4H-SiC in P63mc, S on C's site next to Ti on Si's site, 4H polytype, charge 0, spin 1, on the quasi-cubic site of C and the quasi-cubic site of Si, about C3v symmetry, nucleus: Si with 3 C at 1.84 to 1.86 Å and 1 S at 2.16 Å, 3.73 Å from the atom with the most spin, mean of 3 alike by r2SCAN on HSE06 geometries (remark: the isotropic part lacks core polarization) => ²⁹Si isotropic hyperfine coupling constant -27.7 MHz, anisotropic ²⁹Si hyperfine constant b (A∥ = a + 2b) -1.91 MHz
diamond cubic elemental silicon, platinum at a substitutional site next to selenium at a substitutional site, charge 0, spin 1, about C3v symmetry, nucleus: Si with 4 Si at 2.36 Å, 5.94 Å from the atom with the most spin, mean of 6 alike by r2SCAN on HSE06 geometries (remark: the ground state is unsure; sensitive to the k-mesh; rough, as it's sensitive to the k-mesh; the isotropic part lacks core polarization) => ²⁹Si isotropic hyperfine coupling constant -21.8 MHz, anisotropic ²⁹Si hyperfine constant b (A∥ = a + 2b) -2.24 MHz